Calculated properties

- amorphous In-Ga-Zn oxide (In:Ga:Zn = 3:2:1), O atom (bonded to 1 In and 2 Zn; 2.92 Å from the defect) at an O vacancy holding one H (charge -1; as H on metal; the missing O was bonded to 1 In, 1 Ga and 2 Zn; nearest metals Ga at 1.8 Å, Zn at 1.8 Å, In at 2.4 Å, Zn at 2.4 Å and Ga at 2.6 Å): LAK on r²SCAN geometries (remark: such values missed their lab check; a learned potential made the glass; it may ionize in a larger cell; metals trap two of the electrons, and in HSE06 such forms are almost never as stable as charge +1) ¹⁷O C_Q 5.23 MHz
- amorphous In-Ga-Zn oxide (In:Ga:Zn = 2:3:1), O atom (bonded to 2 Ga and 2 Zn; 3.09 Å from the defect) at interstitial H (charge +1; as a hydroxyl; nearest metals In at 2.5 Å, In at 2.6 Å, In at 2.8 Å, In at 2.9 Å and Ga at 3.1 Å): LAK on r²SCAN geometries (remark: such values missed their lab check; a learned potential made the glass) ¹⁷O C_Q 3.61 MHz
- amorphous Ga-Zn-O with Ga:Zn = 1:2, O atom (bonded to 2 Ga and 2 Zn; 3.75 Å from the defect) at interstitial H (charge -1; as a hydroxyl; nearest metals Zn at 2.4 Å, Zn at 2.5 Å, Ga at 2.6 Å, Zn at 2.7 Å and Ga at 3.2 Å): DFT (r2SCAN) (remark: such values missed their lab check; a learned potential made the glass; the structure isn't a minimum in HSE06; metals trap two of the electrons, and in HSE06 such forms are almost never as stable as charge +1; includes a lasting rearrangement of the glass) ¹⁷O C_Q -3.07 MHz, EFG tensor asymmetry 0.80
- amorphous In-Ga-O with In:Ga = 1:2, O atom (bonded to 3 Ga; 3.18 Å from the defect) at an O vacancy (charge 0; the missing O was bonded to 2 In and 1 Ga; nearest metals Ga at 1.4 Å, In at 2.1 Å, In at 2.5 Å, Ga at 2.9 Å and Ga at 3.3 Å): LAK on r²SCAN geometries (remark: such values missed their lab check; a learned potential made the glass) ¹⁷O C_Q 5.49 MHz